| Formula | Space group | Case | Method | Remark | Result | observed |
|---|---|---|---|---|---|---|
| nickel ditelluride (NiTe$_2$) | C2/m, No. 12 | chromium on the nickel site, biaxial ε$_∥$ = -0.75% on (10$\bar{1}$0), doping level 1/8 | LDA | doubtful: it includes the strain energy of another functional's geometry | substitution energy 0.69 eV | - |
| HfZrTiNi$_3$Sn$_3$ | Cm, No. 8 | - | PBEsol | - | harmonic average of the effective mass of holes over crystal directions 0.711 mₑ | - |
| B2 AlRu | Pm$\bar{3}$m, No. 221 | (110) surface, film thickness 8.5 Å | RPBE | - | DOS within ~0.2 eV of E$_F$ 0.871 states/eV per atom | - |
| Ga$_2$CS | R3m, No. 160 | neutral gallium vacancy (3-fold site), supercell of 28 atoms | PBEsol | - | maximum atom-resolved spin moment 0.247 μ_B | - |
| GaAs | Cmc21 | Ge substituting for Ga, under +1% of biaxial strain in the (10-10) plane, 1 in 16 | r2SCAN | - | calculated width of the largest electronic gap close to E$_F$ 0.577 eV; calculated occupied-unoccupied gap 0.000 eV | undoped GaAs (F-43m): band gap 1.4 eV (300 K) |
| Co3Sn2S2 | R-3m | Ge substituting for Sn (6-fold site), 1 in 8 | PBEsol | - | DOS within ~0.4 eV of E$_F$ 0.545 states/eV per atom; spin polarisation of the electronic states near the Fermi level 16.28 %; net spin magnetisation per cell 3.689 μ_B; maximum atom-resolved spin moment 0.315 μ_B | - |
| B8 magnesium telluride | - | (10$\bar{1}$0) surface, film thickness 18.3 Å | MS2 | doubtful: it includes the strain energy of another functional's geometry | surface energy 0.51 J/m^2 | - |
| CoNi$_2$Al$_3$ | P$\bar{3}$m1, No. 164 | (10$\bar{1}$0) surface, film thickness 17.5 Å | PBEsol | - | work function 4.48 eV | - |
| TaMoN | P4/nmm | (100) surface, 7.7 Å film | r2SCAN | doubtful: it includes the strain energy of another functional's geometry | surface energy 3.40 J/m^2 | - |
| ordered YCI$_{0.5}$Br$_{0.5}$ | - | selenium on the bromine site in a sheet, 1 of 4 replaced | r2SCAN | - | DOS within ~0.4 eV of E$_F$ 0.227 states/eV per atom | - |
| CsTlPb$_2$F$_6$ | R3, No. 146 | - | r2SCAN | - | calculated width of the largest electronic gap close to E$_F$ 3.903 eV; calculated occupied-unoccupied gap 3.903 eV | - |
| Ni$_2$GeNb | Pmmn, No. 59 | (100) surface, film thickness 4.0 Å | PBE | - | DOS within ~0.2 eV of E$_F$ 1.080 states/eV per atom | - |